{"formula": "MnHfN2", "sg": "Pna21, no. 33", "xc": "DFT-r2SCAN", "energy of formation [eV/atom]": -1.3}
{"formula": "AlRhZrO5", "sg": "Pca21, no. 29", "xc": "DFT-r2SCAN", "net moment [μB/atom]": 0.0}
{"formula": "RuIrTeO6", "sg": "P312, no. 149", "xc": "r²SCAN+rVV10", "energy of formation [eV/atom]": -0.9}
{"formula": "yttrium metaborate", "sg": "C2, no. 5", "xc": "r²SCAN+rVV10", "density [g/cm³]": 3.25, "energy above competing phases [meV/atom]": 58, "cohesive energy [eV/atom]": 6.99}
{"formula": "Ca2CuSn2As", "sg": "R3m", "xc": "DFT-r2SCAN", "volume [Å³/atom]": 25}
{"formula": "Y4CoPd11", "sg": "I4/mmm, no. 139", "xc": "DFT-r2SCAN", "remark": "the magnetic order is undecided", "largest atomic moment [μB]": 1.93, "magnetisation [T]": 0.09, "size of the spin polarisation at Fermi level [%]": 11, "lead of parallel spins over the best other order [meV per magnetic atom]": 2}
{"formula": "InSbSiSe5", "sg": "P21/c", "xc": "r²SCAN+rVV10", "volume [Å³/atom]": 29}
{"formula": "SrSn2Se5", "sg": "P21/m, no. 11", "xc": "DFT-r2SCAN", "volume [Å³/atom]": 28}
{"formula": "AgGa2ZrO6", "sg": "P21/c", "xc": "DFT-r2SCAN", "density [g/cm³]": 6.15, "energy above competing phases [meV/atom]": 99, "cohesive energy [eV/atom]": 5.24, "states at Fermi level [per eV per atom]": 0.08}
{"formula": "BiMoSbSe5", "sg": "Pbam, no. 55", "xc": "r²SCAN+rVV10", "energy of formation [eV/atom]": -0.3}
{"formula": "C26H26O2N10S14", "sg": "P-1, no. 2", "case": "(012) surface", "xc": "r²SCAN+D4", "surface energy [J/m2]": 0.1}
{"formula": "InAlBi2", "sg": "Pna21, no. 33", "xc": "r²SCAN+rVV10", "net moment [μB/atom]": 0.0}
{"formula": "TiPt", "sg": "P21/m, no. 11", "xc": "DFT-r2SCAN", "remark": "the magnetic order is undecided", "largest atomic moment [μB]": 0.35, "magnetisation [T]": 0.00, "size of the spin polarisation at Fermi level [%]": 0.00, "lead of parallel spins over the best other order [meV per magnetic atom]": -2.9}
{"formula": "MgCoNi", "sg": "Imma, no. 74", "case": "(001) surface", "xc": "DFT-r2SCAN", "work function [eV]": 4.0}
{"formula": "Mg2MoO5", "sg": "C2/c, no. 15", "xc": "DFT-r2SCAN", "volume [Å³/atom]": 11}
{"formula": "Co6C9H14Se6", "sg": "Cm, no. 8", "case": "double counting: fixed, bands: pbesol, kelvin: 600", "xc": "PBEsol+DMFT at 600 K with a fixed double counting, paramagnetic", "paramagnet's gap by DMFT [eV]": 0.0, "mass enhancement by DMFT": 1.65, "electronic heat capacity coefficient γ by DMFT, per formula unit [mJ/(mol K²)]": 78.6, "paramagnet's largest lasting local moment along one axis by DMFT [μB]": 0.52, "largest instantaneous local moment along one axis by DMFT [μB]": 1.62}
{"formula": "Nb6NiAl", "sg": "Pm-3", "case": "(100) surface", "xc": "DFT-r2SCAN", "surface energy [J/m2]": 2.4}
{"formula": "BaFeTe3", "sg": "C2, no. 5", "xc": "DFT-r2SCAN", "volume [Å³/atom]": 33}
{"formula": "Zr4CrCo3As4", "sg": "Pm", "xc": "DFT-PBEsol", "energy of formation [eV/atom]": -0.9}
{"formula": "Sr2Al2Se5", "sg": "C2/c, no. 15", "xc": "DFT-r2SCAN", "energy of formation [eV/atom]": -1.6}
{"formula": "silver gallium disulfide", "sg": "Fd-3m, no. 227", "xc": "DFT-r2SCAN", "net moment [μB/atom]": 0.0}
{"formula": "Co2Sc2Se5", "sg": "Cm", "xc": "r²SCAN+rVV10", "lead of parallel spins over the best other order [meV per magnetic atom]": -178}
{"formula": "Mg7VO8", "sg": "R-3m", "xc": "r²SCAN+U", "shear modulus [GPa]": 131, "Young's modulus [GPa]": 312}
{"formula": "ThCo2", "sg": "P42/mmc, no. 131", "xc": "DFT-r2SCAN", "net moment [μB/atom]": 0.0}